* SiO2 (framework type CHA) at T = 385 K and p = 1.5 bar, 20% Xe in Kr, desorption at 0.02 bar: PBE-D4 working capacity 1.14 mmol/g, share released 81.3 %